First-principles data

| Formula | Case | Theory | Remark | Result |
|---|---|---|---|---|
| m-ZrO$_{2}$ (100) slab in vacuum (P21/c, 6 cation layers) | 1 O replaced by 2 Cl apiece on each surface per 28 Å² cell | r²SCAN+rVV10 | not checked against measurements; the k-mesh can miss a band edge | VBM depth below the mean vacuum level of the two faces 7.84 eV; EA (average of both surfaces) 4.63 eV; computed E$_{g}$ (counting any surface states) 3.2 eV |
| antipolar Pbca Hf$_{0.5}$Zr$_{0.5}$O$_{2}$ (211) slab in vacuum (4 cation layers) | pristine surface, alternating planes of hafnium and zirconium, indexed using lattice parameters 10.0, 5.2 and 5.1 Å | one-shot HSE06 on r²SCAN+rVV10 orbitals and geometries | not checked against measurements; the k-mesh can miss a band edge | ionization energy of the surface with the higher vacuum level 7.83 eV; ionization energy of the surface with the lower vacuum level 7.80 eV; electron affinity referenced to the higher of the slab's two vacuum levels 2.52 eV; electron affinity E$_{ea}$ of the termination with the lower vacuum energy 2.49 eV; computed E$_{g}$ (counting any surface states) 5.3 eV |
| antipolar Pbca HfO$_{2}$ (201) slab in vacuum (3 cation layers) | orientation given in the axes of a 10.0 × 5.2 × 5.0 Å cell, both faces clean | HSE06 on r²SCAN+rVV10 geometries | not checked against measurements; the film left that phase as it relaxed, and what it became depends on the search; the k-mesh can miss a band edge | VBM depth below the mean vacuum level of the two faces 7.62 eV; EA (average of both surfaces) 2.06 eV; computed E$_{g}$ (counting any surface states) 5.6 eV |
| free-standing TiO$_{2}$ in the rutile structure (P42/mnm, (110) slab, thickness = 4 cation layers) | 2×1 in-plane cell, uptake of 4 HF per face per 38 Å² | r²SCAN+rVV10 | not checked against measurements; some molecules are loosely bound and turn easily; sensitive to the arrangement of H; the k-mesh can miss a band edge | VBM depth below the mean vacuum level of the two faces 8.39 eV; EA (average of both surfaces) 6.05 eV; computed E$_{g}$ (counting any surface states) 2.3 eV |